The vacancy–N complex (V_O–N_O) in alpha-quartz SiO2 (charge -1, atom: N with 2 Si at 1.62 Å, part of the defect) was studied in HSE06 ΔSCF on r2SCAN geometries (remark: such values missed their lab check), where its core-level N 1s binding-energy shift (relative to N on O's site at charge -1) equals 0.02 eV.